Calculated properties

Formula	System	Functional	Remark	Result
a free-standing (001) film of 6 cation layers cut from polar orthorhombic (Pca21) ZrO2	polar axis c, 1×2 cell, with 2 × (OH⁻ added on the positive face and H⁺ added on the negative face) per 53 Å² cell	one-shot HSE06 on r2SCAN+rVV10 orbitals and geometries	not checked against measurements; sensitive to the arrangement of H; the k-mesh can miss a band edge	electron affinity (from the bulk band edge, polarization's positive face) 1.88 eV; electron affinity (from the bulk band edge, polarization's negative face) 0.96 eV
freestanding Hf₀.₅Zr₀.₅O₂ membrane with (1̄01) faces and 8 cation layers, derived from the monoclinic P21/c polymorph	Hf and Zr alternating plane by plane, 1 surface O swapped one-for-one for NH on each side of a cell of area 35 Å²	r2SCAN+rVV10	not checked against measurements; sensitive to the arrangement of H; the k-mesh can miss a band edge	electron affinity (from the bulk band edge, mean of both faces) 2.08 eV
slab model of the orthorhombic Pca21 HfO₂ (011) surface (free-standing, 6 cation layers)	polar axis along c, 3 H₂O adsorbed on each surface and 1 H⁺ transferred from the positive to the negative surface per 37 Å² cell	one-shot HSE06 on r2SCAN+rVV10 orbitals and geometries	not checked against measurements; some molecules are loosely bound and turn easily; sensitive to the arrangement of H; the k-mesh can miss a band edge	electron affinity (from the bulk band edge, polarization's positive face) 0.97 eV; electron affinity (from the bulk band edge, polarization's negative face) 1.18 eV